{"compound": "NaAg5Br6", "space_group": "C2/m", "method": "HSE06", "theoretical Eg [eV]": 2.4}
{"compound": "tetragonal O₃W", "space_group": "P-42₁m", "method": "HSE06", "theoretical Eg [eV]": 3.4, "observed": "O3W (P21/c): band gap = 2.7 eV (n-type)"}
{"compound": "rhombohedral Br₆CsIn₂Np", "space_group": "R3", "method": "HSE06", "theoretical Eg [eV]": 3.5}
{"compound": "orthorhombic CsCuF₅", "space_group": "Immm", "method": "HSE06", "theoretical Eg [eV]": 2.5}
{"compound": "trigonal Br₆CsErPb", "space_group": "P312", "method": "HSE06", "remark": "4f levels left out", "theoretical Eg [eV]": 4.9}
{"compound": "Mn17S18", "space_group": "R-3m", "method": "HSE06", "theoretical Eg [eV]": 0.0}
{"compound": "orthorhombic Cr₃Si₂V₃", "space_group": "Pmm2", "method": "r²SCAN", "theoretical Eg [eV]": 0.0}
{"compound": "triclinic C₁₉H₁₅F₃N₂", "space_group": "P-1", "method": "HSE06", "theoretical Eg [eV]": 3.5}
{"compound": "C15H20BrNO3", "space_group": "P21", "method": "r2SCAN+rVV10", "theoretical Eg [eV]": 3.6}
{"compound": "ScPtP", "space_group": "Pnma", "method": "HSE06", "theoretical Eg [eV]": 0.0}
{"compound": "trigonal N₃₄Sc₃₉", "space_group": "P-3m1", "method": "r²SCAN", "theoretical Eg [eV]": 0.0}
{"compound": "orthorhombic AlBa₄Sn₃", "space_group": "Pmm2", "method": "r²SCAN", "theoretical Eg [eV]": 0.0}
{"compound": "Sr(NH3)2Cl2", "space_group": "C2/m", "method": "r2SCAN+rVV10", "theoretical Eg [eV]": 5.4}
{"compound": "monoclinic Br₄LiPu", "space_group": "P2/m", "method": "HSE06", "theoretical Eg [eV]": 3.4}
{"compound": "rhombohedral AlS₈Ti₄", "space_group": "R-3m", "method": "HSE06", "theoretical Eg [eV]": 0.1}
{"compound": "hexagonal AsK₂Na", "space_group": "P6₃/mmc", "method": "HSE06", "theoretical Eg [eV]": 0.8}
{"compound": "tetragonal Fr₄HfTe₄", "space_group": "I-42m", "method": "r2SCAN+rVV10", "theoretical Eg [eV]": 2.5}
{"compound": "CUBICON-type NNa₃O₉P₃V", "method": "r2SCAN+U", "theoretical Eg [eV]": 1.8}
{"compound": "monoclinic Ag₃Cd₂Cl₈", "space_group": "C2/m", "method": "HSE06", "theoretical Eg [eV]": 0.7}
{"compound": "tetragonal Ca₂PdPt₄Sn₃", "space_group": "P-4m2", "method": "r²SCAN", "theoretical Eg [eV]": 0.0}
{"compound": "MgTe6O13", "space_group": "R-3", "method": "HSE06", "theoretical Eg [eV]": 4.3}
{"compound": "rhombohedral BaF₆Si", "space_group": "R-3m", "method": "HSE06", "theoretical Eg [eV]": 9.8}
{"compound": "V4AuC2Sb", "space_group": "P-6m2", "method": "r²SCAN", "theoretical Eg [eV]": 0.0}
{"compound": "rhombohedral Br₆KTl₂Y", "space_group": "R3", "method": "HSE06", "theoretical Eg [eV]": 4.9}